Ba2RuTaO6 (#123), +3.6% biaxial strain in the (001) plane by DFT-r2SCAN → net moment 0.11 μB/atom
delta-tungsten mononitride, -1.5% biaxial strain in the (0001) plane by DFT (LDA) → calculated band gap 0.00 eV
TiSiC2 (#186), +1.5% uniaxial strain along [0001] by GW (G0W0@PBE) → calculated smallest direct gap 1.699 eV
CdZn2S2Se (#156), +1.2% biaxial strain in the (0001) plane by DFT-PBEsol → calculated band gap 0.68 eV